Calculated properties

Fe$_6$Si$_6$H in P3, double counting: fixed, bands: r2scan, kelvin: 600 / r²SCAN+DMFT at 600 K with a fixed double counting / change in resistivity ρ on lowering the assumed scattering rate from Γ to Γ/10: 31 % / κ$_e$(600 K) from paramagnetic DMFT: 2.5 W m-1 K-1
ScCo2In in Pmma, double counting: fixed, bands: r2scan, kelvin: 600 / r²SCAN+DMFT at 600 K with a fixed double counting / change in resistivity ρ on lowering the assumed scattering rate from Γ to Γ/10: 49 %
CrCoGa$_2$ in P2$_1$/c, double counting: fixed, bands: r2scan, kelvin: 600 / r²SCAN+DMFT at 600 K with a fixed double counting / change in resistivity ρ on lowering the assumed scattering rate from Γ to Γ/10: 4 % / DMFT power factor in the paramagnetic state at 600 K: 0.1 μW/(cm K²) / κ$_e$(600 K) from paramagnetic DMFT: 8.6 W m-1 K-1
NiVO$_2$ in P2$_1$/m, double counting: fixed, bands: r2scan, kelvin: 600 / r²SCAN+DMFT at 600 K with a fixed double counting / change in resistivity ρ on lowering the assumed scattering rate from Γ to Γ/10: 14 % / κ$_e$(600 K) from paramagnetic DMFT: 4.7 W m-1 K-1